Na<sub>5</sub>Ce<sub>3</sub>O<sub>8</sub> in #166 by HSE06 hybrid DFT -> calculated E<sub>gap</sub> 0.33 eV
FeCr(PO<sub>4</sub>)<sub>2</sub> in #146 by r²SCAN+U -> mean Fe Bader volume 7.5 Å^3, mean Cr Bader volume 8.4 Å^3, mean P Bader volume 2.8 Å^3, mean O Bader volume 14.7 Å^3
DyRhZn in Pnma by r2SCAN meta-GGA -> Drude plasma energy ħΩ_p 3.97 eV, rms electron group velocity at E<sub>F</sub> 4.97 ×10⁵ m/s, resistivity–mean free path product (ρλ) 16.7 ×10⁻¹⁶ Ω m², ω<sub>p</sub>,min 3.03 eV, maximum plasma energy ħω_p 4.57 eV, product of resistivity and electron mean free path along the most favourable axis 12.0 ×10⁻¹⁶ Ω m²
LaNi<sub>2</sub> in #191 by r2SCAN meta-GGA -> mean Bader effective charge Q<sub>B</sub> of La 1.43 e, mean Bader effective charge Q<sub>B</sub> of Ni -0.71 e
LaCe2Pd4Ge2Si2 in Immm by r2SCAN meta-GGA -> mean Bader effective charge Q<sub>B</sub> of La 1.57 e, mean Bader effective charge Q<sub>B</sub> of Ce 1.60 e, mean Bader effective charge Q<sub>B</sub> of Pd -0.93 e, mean Bader effective charge Q<sub>B</sub> of Ge -0.76 e, mean Bader effective charge Q<sub>B</sub> of Si 0.25 e
Ba<sub>3</sub>Pt<sub>2</sub>Sb<sub>3</sub> in #63 by r²SCAN+rVV10 -> mean Ba Bader volume 28.4 Å^3, mean Pt Bader volume 28.3 Å^3, mean Sb Bader volume 32.7 Å^3
AmNbO<sub>4</sub> in #13 by r2SCAN meta-GGA -> effective electron mass at 15° to the a direction 4.0 mₑ, electron effective mass at 15° from the normal to the ab plane 14 mₑ
WMn2Pt9 in P4/mmm by r2SCAN meta-GGA -> per-atom electron population of the occupied W(5d) states 4.8, tungsten 5d band centre (filled states only, Fermi level at zero) -4.11 eV, per-atom electron population of the occupied Mn(3d) states 5.4, manganese 3d band centre (filled states only, Fermi level at zero) -2.96 eV, per-atom electron population of the occupied Pt(5d) states 9.0, platinum 5d band centre (filled states only, Fermi level at zero) -3.70 eV